Simulation summary

Sr₂CdAs₂ (Cmc2₁), neutral arsenic-site vacancy (8-fold site), 30-atom cell, from the pure elements | AM05 (remark: doubtful: it includes the strain energy of another functional's geometry) | energy of formation 2.86 eV